DFT results

crystal; symmetry; system; method; result
La2AsSe(110) surface; P4/mmm; 15.2 Å slab; r2SCAN; "mean distance to the nearest neighbour 3.016 Å; distance between the film's outermost nuclei 12.42 Å; shortest distance between two atoms 2.927 Å"
Mg2MnI6; P-31m; sheet, 2 layers; r²SCAN+rVV10; "mean distance to the nearest neighbour 2.909 Å; height between the outermost atoms 10.22 Å; mean spacing of the layers 6.884 Å"
ScNi2P2(100) surface; I4/mmm; 7.4 Å slab; r2SCAN; "mean distance to the nearest neighbour 2.277 Å; distance between the film's outermost nuclei 5.878 Å; shortest distance between two atoms 2.151 Å"
LaZrCu(001) surface; Cmcm; 7.4 Å slab; r2SCAN; "mean distance to the nearest neighbour 2.838 Å; distance between the film's outermost nuclei 5.020 Å; shortest distance between two atoms 2.728 Å"